formula	space group	method	result
Cs3IO(IO3)2	P1	r²SCAN+rVV10	density 5.06 g/cm³; cohesive energy 3.13 eV/atom
NaY2FeO4	P-3m1	r²SCAN+U	density 4.53 g/cm³; energy above competing phases 129 meV/atom
monoclinic MnSbF8	C2/c, no. 15	r²SCAN+U+rVV10	density 4.26 g/cm³; energy above competing phases 40 meV/atom
monoclinic Mn(OH)3	Cc, no. 9	r²SCAN+rVV10	density 3.42 g/cm³; energy above competing phases 28 meV/atom; cohesive energy 4.15 eV/atom